Computed values

r2SCAN on HSE06 geometries predicts that the complex formed by substitutional boron on the silicon site and substitutional boron on the silicon site (BSi–BSi) in hafnon (HfSiO₄) (charge -1, spin 1/2, about C1 symmetry, nucleus: O with 1 B at 1.63 Å and 2 Hf at 2.31 to 2.32 Å, with the most spin) (remark: this charge is never the stable one) has a quadrupole coupling eQVzz/h of ¹⁷O of -10.8 MHz and a net spin on the atom (in its Voronoi cell) of 0.728 electrons.

r2SCAN on HSE06 geometries gives the complex formed by substitutional indium on the hafnium site and substitutional niobium on the hafnium site (InHf–NbHf) in monoclinic HfO₂ in P2₁/c, monoclinic (charge +1, spin 1/2, about C1 symmetry, nucleus: O with 3 Hf at 2.04 to 2.15 Å, 2.73 Å from the atom with the most spin) a quadrupole coupling eQVzz/h of ¹⁷O of -1.59 MHz and a net spin on the atom (in its Voronoi cell) of 0.081 electrons.

r2SCAN on HSE06 geometries gives the complex formed by substitutional nitrogen on the oxygen site and substitutional tantalum on the hafnium site (NO–TaHf) in ordered Hf₀.₅Zr₀.₅O₂ in Pc, monoclinic (polar orthorhombic phase, Hf and Zr in alternate (001) planes, charge +1, spin 1/2, on the O site with 2 Hf and 1 Zr at a mean 2.11 Å, about C1 symmetry, nucleus: O with 1 Ta at 2.07 Å, 1 Hf at 2.08 Å and 1 Zr at 2.20 Å, 2.64 Å from the atom with the most spin) (remark: this charge is never the stable one) a quadrupole coupling eQVzz/h of ¹⁷O of 1.66 MHz and a net spin on the atom (in its Voronoi cell) of 0.041 electrons.

r2SCAN on HSE06 geometries gives substitutional molybdenum on the gallium site (MoGa) in beta-Ga₂O₃ in C2/m, monoclinic (charge +1, spin 1, on the Ga site with 6 O at a mean 2.00 Å, about C1 symmetry, nucleus: O with 2 Ga at 1.84 to 1.96 Å and 1 Mo at 2.03 Å, 2.03 Å from the atom with the most spin) a quadrupole coupling eQVzz/h of ¹⁷O of 4.53 MHz and a net spin on the atom (in its Voronoi cell) of 0.099 electrons.

r2SCAN on HSE06 geometries predicts that substitutional iridium on the aluminum site (IrAl) in alpha-Al₂O₃ in R3̄c, rhombohedral (charge +3, spin 3/2, about C3 symmetry, nucleus: O with 4 Al at 1.83 to 2.03 Å, 3.48 Å from the atom with the most spin, mean of 3 alike) has a quadrupole coupling eQVzz/h of ¹⁷O of 2.37 MHz and a net spin on the atom (in its Voronoi cell) of 0.021 electrons.

r2SCAN on HSE06 geometries predicts that the complex formed by substitutional titanium on the silicon site and oxygen at an interstitial site (Ti_Si–Oᵢ) in 4H-SiC (4H polytype, charge +1, spin 1/2, on the quasi-cubic site of Si, about Cs symmetry, nucleus: O with 1 C at 1.37 Å, 1 Si at 1.69 Å and 1 Ti at 1.93 Å, part of the defect, 1.37 Å from the atom with the most spin) has a quadrupole coupling eQVzz/h of ¹⁷O of 8.78 MHz and a net spin on the atom (in its Voronoi cell) of 0.066 electrons.

PBEsol on HSE06 geometries gives the complex formed by substitutional chlorine on the oxygen site and substitutional lanthanum on the zirconium site (ClO–LaZr) in m-ZrO₂ (charge -1, spin 1/2, on the O site with 3 Zr at a mean 2.09 Å, about C1 symmetry, nucleus: O with 4 Zr at 2.11 to 2.38 Å, 2.13 Å from the atom with the most spin) (remark: the sign means little, as η is near 1) a quadrupole coupling eQVzz/h of ¹⁷O of 0.43 MHz.

r2SCAN on HSE06 geometries predicts that substitutional cadmium on the titanium site (CdTi) in tetragonal TiSrO₃ in I4/mcm, tetragonal (charge -1, spin 1/2, about C1 symmetry, nucleus: O with 2 Ti at 2.02 to 2.09 Å, 1 O at 2.24 Å and 2 Sr at 2.64 to 2.80 Å, with the most spin) (remark: this charge is never the stable one; some of the distortion may be the host's own) has a quadrupole coupling eQVzz/h of ¹⁷O of -6.78 MHz and a net spin on the atom (in its Voronoi cell) of 0.452 electrons.

r2SCAN on HSE06 geometries predicts that substitutional palladium on the titanium site (PdTi) in rutile TiO₂ in P4₂/mnm, tetragonal (charge -1, spin 1/2, about D2h symmetry, nucleus: O with 3 Ti at 1.94 to 1.96 Å, 4.56 Å from the atom with the most spin, mean of 2 alike) has a quadrupole coupling eQVzz/h of ¹⁷O of 1.15 MHz and a net spin on the atom (in its Voronoi cell) of 0.006 electrons.

hybrid DFT (HSE06) predicts that substitutional chromium on the indium site (CrIn) in bixbyite In₂O₃ (charge +2, spin 1/2, on the In site with 6 O at a mean 2.19 Å, about C2 symmetry, nucleus: O with 1 Cr at 1.82 Å and 3 In at 2.32 to 2.36 Å, 1.82 Å from the atom with the most spin, mean of 2 alike) (remark: the sign means little, as η is near 1) has a quadrupole coupling eQVzz/h of ¹⁷O of 3.67 MHz and a field-gradient asymmetry η of 0.90.

PBEsol on HSE06 geometries gives substitutional yttrium on the tin site (YSn) in rutile SnO₂ (charge +1, spin 1, about C2v symmetry, nucleus: O with 2 Sn at 2.04 Å and 1 Y at 2.18 Å, 3.01 Å from the atom with the most spin, mean of 2 alike) (remark: not a gapped ground state in this method; the sign means little, as η is near 1) a quadrupole coupling eQVzz/h of ¹⁷O of 4.30 MHz.

r2SCAN on HSE06 geometries predicts that the complex formed by substitutional germanium on the silicon site and copper at an interstitial site (Ge_Si–Cuᵢ) in α-quartz SiO₂ (charge +2, spin 1/2, about C1 symmetry, nucleus: O with 2 Si at 1.68 to 1.69 Å and 1 Cu at 1.90 Å, 1.9 Å from the atom with the most spin) has a quadrupole coupling eQVzz/h of ¹⁷O of 5.36 MHz and a net spin on the atom (in its Voronoi cell) of 0.065 electrons.

hybrid DFT (HSE06) predicts that the complex formed by substitutional scandium on the magnesium site and substitutional titanium on the magnesium site (ScMg–TiMg) in MgO (charge +1, spin 1, about C2v symmetry, nucleus: O with 5 Mg at 2.08 to 2.12 Å and 1 Ti at 2.16 Å, 2.16 Å from the atom with the most spin, mean of 2 alike) (remark: the sign means little, as η is near 1) has a quadrupole coupling eQVzz/h of ¹⁷O of 0.34 MHz and a field-gradient asymmetry η of 0.95.

PBEsol on HSE06 geometries gives the complex formed by substitutional fluorine on the oxygen site and an oxygen-site vacancy (FO–VO) in cubic Y₂O₃ in Ia3̄, cubic (charge 0, spin 1/2, about C1 symmetry, nucleus: O with 4 Y at 2.21 to 2.29 Å, 4.4 Å from the atom with the most spin) (remark: the sign means little, as η is near 1) a quadrupole coupling eQVzz/h of ¹⁷O of 1.06 MHz.

r2SCAN on HSE06 geometries predicts that W on Ge's site in rutile GeO2 in P42/mnm (charge +1, spin 1/2, about D2h symmetry, nucleus: O with 3 Ge at 1.87 to 1.91 Å, 4.42 Å from the atom with the most spin, mean of 8 alike) has a quadrupole coupling eQVzz/h of ¹⁷O of 7.85 MHz and a net spin on the atom (in its Voronoi cell) of 0.002 electrons.

r2SCAN on HSE06 geometries gives the complex formed by substitutional copper on the zinc site and substitutional sodium on the zinc site (CuZn–NaZn) in ZnO (charge -1, spin 1/2, about Cs symmetry, nucleus: O with 1 Cu at 1.86 Å, 2 Zn at 1.92 Å and 1 Na at 2.22 Å, 1.86 Å from the atom with the most spin) a quadrupole coupling eQVzz/h of ¹⁷O of 4.10 MHz and a net spin on the atom (in its Voronoi cell) of 0.141 electrons.

r2SCAN on HSE06 geometries predicts that Hf on La's site next to a vacancy of O in hexagonal La2O3 in P-3m1 (charge -2, spin 3/2, on the O site with 4 La at a mean 2.39 Å, about C3v symmetry, nucleus: O with 1 Hf at 2.02 Å and 3 La at 2.43 to 2.67 Å, 2.67 Å from the atom with the most spin, mean of 3 alike) (remark: the ground state is unsure) has a quadrupole coupling eQVzz/h of ¹⁷O of -1.39 MHz and a net spin on the atom (in its Voronoi cell) of 0.105 electrons.